First-principles data

Formula & Space group & Case & Theory & Remark & Result \\
\hline
a free-standing (001) film of 6 cation layers cut from tetragonal (P42/nmc) HfO2 & - & indexed on a 3.6 × 3.6 × 5.2 Å cell, with 1 NH3 taken up on each face per 25 Å² cell & LDA on r2SCAN+rVV10 geometries & not checked against measurements & E(parent bulk) − E(monoclinic P21/c bulk) 114.6 meV per cation \\
gas-phase dissociative electron attachment e⁻ + HfH(NMe2)3 → Hf(NMe2)3 + H⁻ & - & - & ωB97M-V//ωB97X-D3(BJ) & not checked against measurements & thermochemical onset at 0 K 2.87 eV \\
PtSc$_2$ & Pnma, orthorhombic & structure optimized with r2SCAN, axes chosen so that c > a > b & HSE06 hybrid DFT & - & G/A (ballistic) across (001) 0.365 ×10¹⁵ S/m²; G/A (ballistic) across (100) 0.235 ×10¹⁵ S/m²; G/A (ballistic) across (010) 0.367 ×10¹⁵ S/m²; G/A (ballistic) across (110) 0.332 ×10¹⁵ S/m²; G/A (ballistic) across (101) 0.295 ×10¹⁵ S/m²; G/A (ballistic) across (011) 0.360 ×10¹⁵ S/m² \\
(101) surface of α-cristobalite SiO$_2$ with 4.9 Q³ silanols/nm² & - & band of the bend of OH bonded to Hf and Si (the lower in wavenumber of 2 such; one mode per cell) at the reacting site before the step Hf-O-H* + ZrCl4 → Hf-O-ZrCl3* + HCl (earlier: HfCl4 binds at O-H and loses Cl as HCl, then H2O replaces the grafted group's Cl with OH, releasing HCl (three times)), cell area 1.6 nm² & r2SCAN+rVV10 & such values missed their lab check in r2SCAN+rVV10; less sure, as it couples to atoms that were held & ω$_{harm}$ 522 cm^-1 \\
HfZrO4 & Pc & F on O's site, polar orthorhombic phase, Hf and Zr in alternate (001) planes, charge 0, spin 1/2, on the O site with 1 Hf and 2 Zr at a mean 2.11 Å, about C1 symmetry, nucleus: Hf with 7 O at 2.05 to 2.25 Å, 3.25 Å from the atom with the most spin & DD-PBE0 on HSE06 geometries & hardly checked against measurements for such a metal; the isotropic part lacks core polarization & isotropic component of the ¹⁷⁷Hf hyperfine tensor -7.57 MHz; dipolar ¹⁷⁷Hf hyperfine coupling constant T (A∥ = a$_{iso}$ + 2T) 2.66 MHz \\
Ga(tBu)3 adsorbed on bare Cu(111) & - & associative (non-dissociative) adsorption at 0.67 nm⁻² & vdW-DF2 & the same calculation in r2SCAN+rVV10 missed its lab check & electronic adsorption energy ΔE$_{ads}$, exothermic negative -0.73 eV \\
(Ca, Zr)-codoped w-Al$_{0.75}$Sc$_{0.25}$N with Ca on 4.17% and Zr on 4.17% of cation sites & - & stress-free, Al$_{32}$Sc$_{12}$Zr$_2$Ca$_2$N$_{48}$ SQS supercell, one configuration, monodomain & r2SCAN+rVV10 & not checked against measurements & piezoelectric coefficient e$_{33}$ 2.31 C/m2; piezoelectric coefficient e$_{31}$ -0.72 C/m2; piezoelectric coefficient e$_{15}$ -0.31 C/m2; piezoelectric modulus e$_{31}$,f of a laterally clamped film -2.03 C/m2 \\
a-InGaZnO (In:Ga:Zn = 4:2:3) & - & O atom (bonded to 4 In; 3.95 Å from the defect) at an O vacancy holding one H (charge +1; as H on metal; the missing O was bonded to 1 In, 1 Ga and 2 Zn; nearest metals Ga at 1.7 Å, Zn at 2.1 Å, In at 2.5 Å, Zn at 2.8 Å and Zn at 3.5 Å) & r2SCAN meta-GGA & such values missed their lab check; a learned potential made the glass & C_Q(¹⁷O) 2.28 MHz; η (EFG) 0.31 \\